Within r²SCAN, tetragonal Ti5CrFe4 (space group P4/mmm) (remark: metallic, and in good metals electrons carry most of the heat) is found to have a bulk modulus divided by modulus of rigidity of 1.76, a longitudinal acoustic velocity of 7.01 km/s, a transverse sound velocity of 3.99 km/s, a mean sound velocity vm of 4.43 km/s, a Debye temperature of 561 K and a κ_min of 1.5 W/m-K.

Within r²SCAN, cubic Mg4Rh7Ge6 (space group Im-3m) is found to have a G-modulus of 59.4 GPa, a Young's modulus of 157 GPa, a Poisson coefficient of 0.32, a theoretical density of 7.91 g/cm³, a bulk modulus under hydrostatic loading of 146 GPa and a universal elastic anisotropy index of 0.02.